Calculated properties

single Ir adatom at a square-microfacet (A-type) step on the Pd(111) surface
functional: transition-state theory on PBEsol
remark: the same calculation in r2SCAN+rVV10 missed its lab check on barriers; the adatom is metastable, as it's lower once it enters or rearranges the surface; functionals disagree on its spin
jump rate per path over the step edge to the lower terrace at 25 °C: 0.0029 s⁻¹
jump rate per path over the step edge to the lower terrace at 100 °C: 2.8 s⁻¹
jump rate per path over the step edge to the lower terrace at 250 °C: 7000 s⁻¹
jump rate per path over the step edge to the lower terrace at 400 °C: 530000 s⁻¹

a single In adatom at a close-packed step of Au(100)
functional: transition-state theory on r2SCAN+rVV10
remark: this method missed its lab check on barriers
jump rate per path over the step edge to the lower terrace at 25 °C: 2500 s⁻¹
jump rate per path over the step edge to the lower terrace at 100 °C: 160000 s⁻¹
jump rate per path over the step edge to the lower terrace at 250 °C: 1.8e+07 s⁻¹
jump rate per path over the step edge to the lower terrace at 400 °C: 2.6e+08 s⁻¹

single Fe adatom at a square-microfacet (A-type) step on the Pt(111) surface
functional: transition-state theory on PBEsol
remark: the same calculation in r2SCAN+rVV10 missed its lab check on barriers
jump rate per path over the step edge to the lower terrace at 25 °C: 780 s⁻¹
jump rate per path over the step edge to the lower terrace at 100 °C: 66000 s⁻¹
jump rate per path over the step edge to the lower terrace at 250 °C: 1e+07 s⁻¹
jump rate per path over the step edge to the lower terrace at 400 °C: 1.7e+08 s⁻¹

a single Pt adatom at a close-packed step of Rh(100)
functional: transition-state theory on PBEsol
remark: the same calculation in r2SCAN+rVV10 missed its lab check on barriers
jump rate per path over the step edge to the lower terrace at 25 °C: 1.8e-10 s⁻¹
jump rate per path over the step edge to the lower terrace at 100 °C: 5e-06 s⁻¹
jump rate per path over the step edge to the lower terrace at 250 °C: 0.58 s⁻¹
jump rate per path over the step edge to the lower terrace at 400 °C: 370 s⁻¹

single Mg atom adsorbed at the B step edge (triangular microfacet) of Zn(0001)
functional: transition-state theory on RPBE with r2SCAN+rVV10's prefactor
remark: the same calculation in r2SCAN+rVV10 missed its lab check on barriers; only a scale, as the barrier is under 3 kT
jump rate per path over the step edge to the lower terrace at 25 °C: 3.2e+11 s⁻¹
jump rate per path over the step edge to the lower terrace at 100 °C: 4.6e+11 s⁻¹
jump rate per path over the step edge to the lower terrace at 250 °C: 7.1e+11 s⁻¹
jump rate per path over the step edge to the lower terrace at 400 °C: 9e+11 s⁻¹

one adsorbed Al atom at a B-type step (triangular microfacet) of Al(111) with an alternating Al–Co step edge
functional: transition-state theory on PBEsol
remark: the same calculation in r2SCAN+rVV10 missed its lab check on barriers; the adatom is metastable, as it's lower once it enters or rearranges the surface; the clean slab's structure differs between functionals; the added element's arrangement is assumed; only a scale, as the barrier is under 3 kT
jump rate per path over the step edge to the lower terrace at 25 °C: 1.2e+12 s⁻¹
jump rate per path over the step edge to the lower terrace at 100 °C: 1.5e+12 s⁻¹
jump rate per path over the step edge to the lower terrace at 250 °C: 1.9e+12 s⁻¹
jump rate per path over the step edge to the lower terrace at 400 °C: 2.2e+12 s⁻¹

a single Bi adatom at an A step (with a square microfacet) of Ir(111)
functional: transition-state theory on RPBE with r2SCAN+rVV10's prefactor
remark: the same calculation in r2SCAN+rVV10 missed its lab check on barriers
jump rate per path over the step edge to the lower terrace at 25 °C: 5.7e+09 s⁻¹
jump rate per path over the step edge to the lower terrace at 100 °C: 1.7e+10 s⁻¹
jump rate per path over the step edge to the lower terrace at 250 °C: 5.8e+10 s⁻¹

single Bi atom adsorbed at the B step edge (triangular microfacet) of Hf(0001)
functional: transition-state theory on PBEsol
remark: the same calculation in r2SCAN+rVV10 missed its lab check on barriers
jump rate per path over the step edge to the lower terrace at 25 °C: 1.3 s⁻¹
jump rate per path over the step edge to the lower terrace at 100 °C: 310 s⁻¹
jump rate per path over the step edge to the lower terrace at 250 °C: 150000 s⁻¹
jump rate per path over the step edge to the lower terrace at 400 °C: 4.7e+06 s⁻¹